Calculated properties

| Compound | Symmetry | Method | Remark | Result |
|---|---|---|---|---|
| Sc2TeS2 | Immm | r2SCAN+rVV10 | - | density 3.77 g cm⁻³; decomposition energy ΔEd (compound minus competing phases) 25 meV atom⁻¹; atomization energy per atom 5.35 eV per atom |
| Ir4NaO24Sr7Ta4 | No. 1 | r²SCAN | - | ΔEf -2.60 eV per atom |
| BeO9Si4 | No. 5 | derived from a search for surface states (r2SCAN) | may differ on a face or cut of like energy | semilocal Eg(surface)/Eg(bulk) 60 % |
| InNi3Se2Sn | No. 166 | r²SCAN | - | mean atomic volume 17.1 Å^3/atom |